Calculations on a surface Hf atom (bonded to 6 O, and to F of the adsorbate; 0.9 Å below the adsorbate-free surface's top heavy atom) beside intact adsorbed ClF3 on bare ($\bar{1}$11) surface of monoclinic HfO$_{2}$ (coverage 0.76 per nm²) with HSE06 ΔSCF on r2SCAN+rVV10 geometries (remark: its lab check passed, but had no case like this; its calibration, in a metal, may not carry over; at best metastable, as a reacted form is lower; less sure for a transition metal in a compound) yield a core-level Hf 4f7/2 binding energy (from the vacuum level of the adsorbate-free surface, calibrated to one measured line) of 21.52 eV.